First-principles data

We ran HSE06 hybrid DFT on FeLaCa₂O₆ [Fm3̄m] (remark: not the ground state) and found that its computed band gap is 2.5 eV.